r2SCAN+D3(BJ)-ATM predicts that a (11$\bar{2}$0)-oriented surface of GaTi$_4$C$_2$S in P$\bar{6}$m2, #187 (7.8 Å film) has a N(E) within ~0.2 eV of E$_F$ of 0.572 states/eV per atom.
GGA-PBEsol predicts that a neutral Ca vacancy in CaCuBi in P31m (27-atom cell) has a N(E) within ~0.4 eV of E$_F$ of 0.284 states/eV per atom.
optB86b-vdW predicts that Ru$_9$WTa$_2$ in P4/mmm, #123 has a N(E) within ~0.4 eV of E$_F$ of 1.063 states/eV per atom.
GGA-PBEsol gives $\mathrm{Ti_{Sc}}$ in SnIrSc in P4/nmm, #129 (1 in 8) (remark: doubtful: the average over energy may be far from the value at the Fermi level itself, and can even change the other way) a N(E) within ~0.4 eV of E$_F$ of 0.448 states/eV per atom.